Simulation summary

We ran DFT-PBEsol on Ta4WMoPt2 (Amm2) and found that its lowest optical phonon frequency at Γ (imaginary shown as negative) is 61.01 cm-1.

We ran DFT (LDA) on HgMgZnS3 (Cm) and found that its electron effective mass m* is 0.11 m₀.

We ran PET-MAD-S 1.6 (machine-learned potential) on Al2W3Ti3C4 (P3m1) and found that its compression modulus is 194 GPa.

We ran SCAN0 on CsFrAt2 (P4/mmm) (biaxially strained by -1.6% in the (001) plane) and found that its computed electronic band gap is 4.53 eV.

When SnBi12O20 (I23) (under uniaxial strain of -3.6% in the [111] direction) is calculated with DFT-PBEsol, the mean atomic volume is 15.8 A^3/atom.

When NiZnScY (F-43m) is calculated with hybrid DFT (HSE06), the computed electronic band gap is 0.00 eV.

We ran DFT (r2SCAN) on CoMgO2 (P4/mmm) (remark: not the ground state; doubtful: the run may have ended in a false, metastable or unconverged electronic or spin state; without LO-TO splitting) and found that its highest-frequency Γ mode without LO–TO splitting is 471 cm-1.

We ran MACE-MPA-0 (machine-learned potential) on CdB2SiO6 (R-3) and found that its lowest optical phonon frequency at Γ (imaginary shown as negative) is 146.5 cm-1.